Computed values

L12 Ni3Fe by DFT (r2SCAN) -> shear modulus 106 GPa, Young's modulus 272 GPa
Fe5Co4Al in P4/mmm by DFT (r2SCAN) -> shear modulus 96 GPa, Young's modulus 245 GPa
magnesium monosulfide in F-43m by DFT (r2SCAN) -> shear modulus 21 GPa, Young's modulus 57 GPa
NaLi2LuF6 in R3 by DFT (r2SCAN) -> shear modulus 20 GPa, Young's modulus 53 GPa
ordered ZnSn0.5Ge0.5N2 in Pmn21 by DFT (r2SCAN) -> shear modulus 85 GPa, Young's modulus 217 GPa
BeZr3Hf3Ge2 in P-62m by DFT (r2SCAN) -> shear modulus 78 GPa, Young's modulus 194 GPa
PdHf3O8 in P1 by DFT (r2SCAN) -> shear modulus 97 GPa, Young's modulus 254 GPa
ordered Hg0.5Cd0.5S in Pna21 by r2SCAN+rVV10 -> shear modulus 14 GPa, Young's modulus 40 GPa
W4Ta in C2/m by DFT (r2SCAN) -> shear modulus 137 GPa, Young's modulus 356 GPa [experiment: Ta0.2W0.8 (alloy, Im-3m): Young's modulus 321 GPa (polycrystal, powder metallurgy, read from smoothed curve)]
ZnRu2Ta in Fm-3m by DFT (r2SCAN) -> shear modulus 96 GPa, Young's modulus 255 GPa
Zn2Sc6N in Fm-3m by DFT (r2SCAN) -> shear modulus 61 GPa, Young's modulus 146 GPa
ordered Hf0.25Ti0.75FeSb in I-42m by DFT (r2SCAN) -> shear modulus 67 GPa, Young's modulus 167 GPa
InAuNb9 in I4mm by DFT (r2SCAN) -> shear modulus 39 GPa, Young's modulus 109 GPa
B2 cobalt monoaluminide by DFT (r2SCAN) -> shear modulus 137 GPa, Young's modulus 327 GPa [experiment: Young's modulus 294 GPa (B2)]
LaBa2N2Br in P-3m1 by r2SCAN+rVV10 -> shear modulus 31 GPa, Young's modulus 79 GPa
AlTc2LuC in Cmcm by DFT (r2SCAN) -> shear modulus 67 GPa, Young's modulus 176 GPa
CoNi7Si8 in P-1 by DFT (r2SCAN) -> shear modulus 93 GPa, Young's modulus 238 GPa
Sc2NbWC3H in R3m by DFT (r2SCAN) -> shear modulus 136 GPa, Young's modulus 336 GPa
hafnium oxysulfide in P213 by r2SCAN+rVV10 -> shear modulus 66 GPa, Young's modulus 173 GPa
CaCdHf2O6 in R-3 by DFT (r2SCAN) -> shear modulus 57 GPa, Young's modulus 151 GPa
SnTi7O in P3m1 by DFT (r2SCAN) -> shear modulus 38 GPa, Young's modulus 105 GPa
MoAl5La5SrO18 in P4mm by DFT (r2SCAN) -> shear modulus 126 GPa, Young's modulus 314 GPa
GaTi3C in Cmcm by DFT (r2SCAN) -> shear modulus 115 GPa, Young's modulus 278 GPa
Nb2MgN2 in R-3m, no spin by vdW-DF-cx -> shear modulus 133 GPa, Young's modulus 331 GPa